Calculations on tetragonal Pt2CuGa (I4/mmm) with optB86b-vdW yield an electronic density of states near the Fermi level (within about 0.2 eV) of 0.251 states/eV per atom and an average electron speed at the Fermi level of 9.644 10⁵ m/s.

Calculations on Sb_{Si} (site 5 of 5) in triclinic Sn3Si5C6Ge2 (P1) (1 in every 10 substituted) with DFT-LDA (remark: doubtful: it includes the strain energy of another functional's geometry) yield a substitutional energy of 1.58 eV.

Calculations on the cubic VMnAl2 (1 1 0) surface (F-43m) (slab thickness = 4.1 Å) with DFT-LDA (remark: doubtful) yield an electron work function of 4.32 eV.

With hybrid DFT (HSE06), we obtain for a (110) film of Cs2TlVF6 (ca. 13 Å thick, outermost fluorine exchanged for chlorine) a maximum site-projected spin moment of 1.651 μB.

With DFT (r2SCAN), we obtain for Pb_{In} (site 3 of 3) in monoclinic In6AlP7 (C2) (1 in every 12 substituted) a lattice parameter a of 13.11 Å, a b-axis lattice constant of 5.881 Å, a c-axis length of 9.293 Å, a mean dopant-site bond length (CN = 4) of 2.724 Å and a relative change in volume per atom of 1.671 %.

Calculations on orthorhombic Mo2AsP (Pmc21) with DFT (r2SCAN) yield a polycrystalline shear wave velocity of 3.538 km/s and a θD from elastic constants of 470.9 K.

With DFT (PBEsol), we obtain for the (001) surface of Cu3Nb2O8 (P-1) (11.5 Å film) (remark: not the ground state) a surface energy γ of 0.92 J/m2.

With PET-MAD-S 1.6 (machine-learned potential), we obtain for Ag_{Pd} (site 1 of 3) in orthorhombic La2Pd3Si3 (Pmmn) (1 in every 12 substituted) a substitutional energy of 1.31 eV.

With PET-OMat-S (machine-learned potential), we obtain for tetragonal NbRh2Al3 (P4/mmm) an average volume per atom of 14.6 Å³ per atom.

Calculations on v_{Si}^× in tetragonal LaCu2GeSi (I4mm) (25-atom supercell, referenced to the pure elements) with PET-MAD-S 1.6 (machine-learned potential) yield a formation enthalpy of 1.95 eV.

With PBEsol+U, we obtain for Cu_{Sn} in Ruddlesden-Popper Ba2SnO4 (I4/mmm) (1 in every 5 substituted) a theoretical width of the largest electronic gap close to EF of 2.247 eV and a theoretical energy of the lowest unoccupied state relative to the highest occupied state of 0.344 eV.

Calculations on tetragonal Ca2Pt3PdGe4 (P-4m2) with r²SCAN+D3(BJ)+SOC yield an electronic density of states near the Fermi level (within about 0.4 eV) of 0.423 states/eV per atom.

Calculations on a neutral Cr vacancy in Ta2CrFe3 (R-3m) (24-atom cell, from the pure elements) with PET-OMat-S (machine-learned potential) yield a formation enthalpy of 1.87 eV.

With DFT (PBEsol), we obtain for tetragonal MgSc2Co (P4/mmm) an electronic density of states near the Fermi level (within about 0.4 eV) of 0.758 states/eV per atom, a spin polarization near the Fermi level of 0.50 % and a maximum site-projected spin moment of 0.654 μB.

Calculations on tetragonal K2TlPO4 (I-42m) with DFT (PBEsol) yield a theoretical VBM–CBM gap of 3.50 eV.

Calculations on a neutral Ge vacancy (next to 1 Ge, 3 Pd and 5 Zr) in Zr2PdGe2 (C2/m) (30-atom cell) with DFT (r2SCAN) yield an electronic density of states near the Fermi level (within about 0.4 eV) of 0.487 states/eV per atom.

Calculations on tetragonal Li2BaAs2 (I4/mmm) with DFT (PBEsol) yield a lattice parameter a of 4.511 Å, a c-axis length of 10.62 Å, a D_calc of 4.628 g/cc, an avg. NN distance rNN of 2.757 Å and an average distance from As to its 5 nearest neighbors of 2.625 Å.

With DFT (r2SCAN), we obtain for Cu_{Ni} in hexagonal Ni3In (P63/mmc) (1 in every 18 substituted) an electronic density of states near the Fermi level (within about 0.4 eV) of 0.822 states/eV per atom, a spin polarization near the Fermi level of -35.74 % and a maximum site-projected spin moment of 0.370 μB.

Calculations on Na_{Sn}^× in cubic Na10SrSn12 (I-43m) (46-atom supercell) with DD-PBE0 (remark: doubtful) yield a theoretical width of the largest electronic gap close to EF of 0.404 eV and a theoretical energy of the lowest unoccupied state relative to the highest occupied state of 0.404 eV.

With PET-MAD-S 1.6 (machine-learned potential), we obtain for Ca_{Y} (next to 12 Si) in hexagonal Y2RhSi3 (P63/mmc) (1 in every 8 substituted) a substitutional energy of 0.96 eV.

With DFT (r2SCAN), we obtain for Ca_{Ba} (6-fold site) in palmierite-type Ba3Nb2O8 (1 in every 12 substituted) a lattice parameter a of 6.054 Å, a c-axis length of 21.09 Å, a mean dopant-site bond length (CN = 6) of 2.475 Å and a relative change in volume per atom of -1.529 %.

With DFT-LDA, we obtain for rhombohedral Pt3AuAs8 (R-3) an electronic density of states near the Fermi level (within about 0.4 eV) of 0.299 states/eV per atom.

Calculations on monoclinic MgAu8Al2 (C2/m) with DFT (PBEsol) yield a shortest interatomic contact of 2.644 Å.

With r²SCAN+rVV10, we obtain for SrN (C2/m) a formation energy from the elements of -0.71 eV/atom.

Calculations on a neutral O interstitial in Ba2HgPSb (P-1) (30-atom cell, from the pure elements) with r²SCAN+D4 yield a formation enthalpy of -2.75 eV.

Calculations on Ge_{Ga} (site 1 of 3) in monoclinic In3Ga3P5As (Pm) (1 in every 6 substituted) with MS-PBEl yield a theoretical energy of the lowest unoccupied state relative to the highest occupied state of 0.000 eV.

Calculations on orthorhombic Cs3RbBr4F4 (Amm2) with DFT (PBEsol) yield a formation energy from the elements of -1.90 eV/atom.

Calculations on Hf3MoRu2 (P4/mmm) with DFT (r2SCAN) yield an average volume per atom of 17.3 Å³ per atom.

Calculations on tetragonal Ti2MnIn (P4/mmm) with DFT (PBEsol) yield a lowest zone-center optical phonon frequency (negative if imaginary) of 129.4 cm-1.

With optPBE-vdW, we obtain for Sc_{Zr} (18-fold site) in hexagonal Zr2Co12P7 (P-6) (1 in every 4 substituted) (remark: doubtful: it includes the strain energy of another functional's geometry) a substitutional energy of -0.23 eV.

Calculations on Cd substituting for Li in LiBa2CuP2 (P-6m2) (1 in 4) with TASK yield a theoretical energy of the lowest unoccupied state relative to the highest occupied state of 0.000 eV.

With DFT (r2SCAN), we obtain for the tetragonal Co5GaAl4 (1 1 0) surface (P4/mmm) (slab thickness = 4.0 Å) a surface energy γ of 2.13 J/m2.